ordered Rb₀.₅K₂.₅P(112̄0) surface in P3m1, no. 156, 5.7 Å slab; HISS; computed band gap 0.53 eV
V₂MoPd(110) surface in P4/mmm, no. 123, 4.3 Å slab; HSE12s+SOC; computed band gap 0.00 eV